Compound & Space group & Method & Cell volume per atom [A^3/atom] \\
\hline
Pb2BiNbO6 & P4/mmm & PBEsol+U & 15.0 \\
V6IrCo & #200 & DFT (r2SCAN) & 12.9 \\